{"compound": "LiYSe2", "space_group": "P-3m1", "method": "SCAN", "calculated VBM–CBM gap [eV]": 1.95}
{"compound": "AuRhO2", "space_group": "R-3m", "method": "DFT-LDA", "calculated VBM–CBM gap [eV]": 0.32}